AuCu6 (R-3m), -1.5% uniaxial strain along [0001] by EAM (force field) -> strain energy 1.522 meV per atom, uniaxial tensile stress (negative in compression) -2.526 GPa
hexagonal Ga2Ca (P6/mmm, no. 191) by DFT-PBEsol -> near-Fermi-level density of states (DOS, window half-width ≈ 0.2 eV) 0.441 states/eV per atom, avg. Fermi velocity vF 7.034 10⁵ m/s